Mo1 Se4 Te2 W2 (P3m1, #156); r²SCAN+rVV10 (remark: has imaginary modes); most negative phonon frequency: -9 1/cm; max. phonon frequency: 348 1/cm; maximum longitudinal phonon frequency at the Gamma point: 348 1/cm
Pt4 Sb4 Ti1 Zr2 (I4̄2m, #121); r²SCAN (remark: signs depend on the cell's orientation); e14 component of the piezoelectric stress tensor: -0.09 C/m²; e36 component of the piezoelectric stress tensor: -0.04 C/m²
ordered In₀.₁₂₅Ga₀.₈₇₅As (F4̄3m, #216), holes in the valence band; HSE06 with spin–orbit coupling; thermoelectric power at 600 K and a carrier density of 1e+18 cm⁻³: 548 μV/K; thermoelectric power at 600 K and a carrier density of 1e+19 cm⁻³: 352 μV/K; thermoelectric power at 600 K and a carrier density of 1e+20 cm⁻³: 178 μV/K; thermoelectric power at 600 K and a carrier density of 1e+21 cm⁻³: 72 μV/K
Ag2 O6 Te1 Zn2 (C2/m, #12); r²SCAN with spin–orbit coupling (remark: The undoped crystal's own electrons and holes change the coefficient by 10 μV/K or more up to 10¹⁸ per cm³ at 900 K, and the second set's often at heavier doping and lower temperature too. Those values hang on the gap, and on giving electrons and holes the same relaxation time. r2SCAN usually makes a gap too narrow. HSE06 gives these bands a gap of 2.12 eV); σ/τ (undoped, 600 K): 0.00016 ×10¹⁸ per Ω m s; σ/τ (undoped, 900 K): 0.0097 ×10¹⁸ per Ω m s